DFT results

rhombohedral NaBr$_{2}$ (R$\bar{3}$m) by DFT (r2SCAN) => ΔE$_{f}$ -1.18 eV/atom
rhombohedral Os$_{2}$PbO$_{6}$ (R32) by DFT (r2SCAN) => ΔE$_{f}$ -1.06 eV/atom
LiCuVO4 (Imma) by r²SCAN+U => ΔE$_{f}$ -1.97 eV/atom
Ba3InO4Cl (P-43m) by r²SCANh => ΔE$_{f}$ -2.41 eV/atom
tetragonal Ni$_{2}$SrSi$_{2}$ (I4/mmm) by DFT (r2SCAN) => ΔE$_{f}$ -0.56 eV/atom
hexagonal TaSnSe$_{2}$ (P6$_{3}$/mmc) by DFT (r2SCAN) => ΔE$_{f}$ -0.68 eV/atom
tetragonal CoTa$_{2}$B$_{2}$ (P4/mbm) by DFT (PBE) => ΔE$_{f}$ -0.66 eV/atom
Rb2KFeF6 (Fm-3m) by DFT (PBE) => ΔE$_{f}$ -2.61 eV/atom
tetragonal sodium tetrathiovanadate (Na$_{3}$VS$_{4}$) (P$\bar{4}$2$_{1}$c) by r²SCAN+rVV10 => ΔE$_{f}$ -1.22 eV/atom
hexagonal SnZnSr (P6$_{3}$/mmc) by DFT (r2SCAN) => ΔE$_{f}$ -0.62 eV/atom
YFeO3 (R3c) by r²SCAN+U => ΔE$_{f}$ -2.82 eV/atom
monoclinic Fe$_{2}$OF$_{4}$ (P2/m) by r²SCAN+U => ΔE$_{f}$ -2.39 eV/atom